Computed values

compound; space group; case; functional; remark; result
hexagonal Ag4Mg6Y; P-6m2; point defect Li_Mg (4-fold site), 1 in every 18 substituted; PBEsol; -; average DOS within approximately ±0.4 eV of the Fermi level 0.431 states/eV per atom
orthorhombic MoNi2Ru2; Fmm2; -; HSE06; -; average DOS within approximately ±0.4 eV of the Fermi level 0.828 states/eV per atom
trigonal Al6CoCu2Ru; P3m1; neutral point defect H_i, 30-atom supercell; HSE06; -; average DOS within approximately ±0.4 eV of the Fermi level 0.245 states/eV per atom
hexagonal Cr2N5W3; P-6m2; -; PBEsol; -; average DOS within approximately ±0.4 eV of the Fermi level 0.662 states/eV per atom
trigonal Bi2Cs3K2Rb; P3m1; -; PBEsol; -; average DOS within approximately ±0.4 eV of the Fermi level 0.764 states/eV per atom
La2InGe2; P4/mbm; Pb substituting for In, 1 in 6; N12; -; average DOS within approximately ±0.4 eV of the Fermi level 0.529 states/eV per atom
hexagonal N2STi2; P6_3/mmc; point defect P_S, 1 in every 6 substituted; r2SCAN; -; average DOS within approximately ±0.4 eV of the Fermi level 0.146 states/eV per atom
trigonal In4N3P; P3m1; -; HSEsol; -; average DOS within approximately ±0.4 eV of the Fermi level 0.062 states/eV per atom
tetragonal SnTi8; I4/mmm; neutral point defect Sn_Ti (next to 2 Sn and 10 Ti), 27-atom supercell; BEEF-vdW; -; average DOS within approximately ±0.4 eV of the Fermi level 1.292 states/eV per atom
tetragonal CoTa2; I4/mcm; point defect In_Ta, 1 in every 16 substituted; r2SCAN+SOC; -; average DOS within approximately ±0.4 eV of the Fermi level 0.879 states/eV per atom
cubic Li3Nb4O12Sr; Im-3; neutral point defect Sr_Li, 40-atom supercell; HSE06; -; average DOS within approximately ±0.4 eV of the Fermi level 0.156 states/eV per atom
V2Ir9Zn; P4/mmm; Ti substituting for V, 1 in 8; PBEsol; -; average DOS within approximately ±0.4 eV of the Fermi level 0.787 states/eV per atom
monoclinic Al2NiPt2Ti; Pm; -; r2SCAN; doubtful: the average over energy may be far from the value at the Fermi level itself, and can even change the other way; average DOS within approximately ±0.4 eV of the Fermi level 0.646 states/eV per atom
orthorhombic Au2CuSn3; Cmcm; point defect Pt_Au, with 25% platinum; r2SCAN; -; average DOS within approximately ±0.4 eV of the Fermi level 0.360 states/eV per atom
Magnéli phase O9Ti5; -; point defect As_O (site 8 of 9), 1 in every 18 substituted; r2SCAN+D3(BJ); doubtful: the run may have ended in a false, metastable or unconverged electronic or spin state; "average DOS within approximately ±0.4 eV of the Fermi level 0.386 states/eV per atom; DOS spin polarization near EF 44.06 %; net μ_spin per cell 2.963 μB; largest on-site spin moment 0.505 μB"
Sr2SnGe2; P4/mbm; neutral Sr interstitial, 30-atom cell; HISS; doubtful: the cell's symmetry or starting geometry may have kept it from a lower structure; average DOS within approximately ±0.4 eV of the Fermi level 0.305 states/eV per atom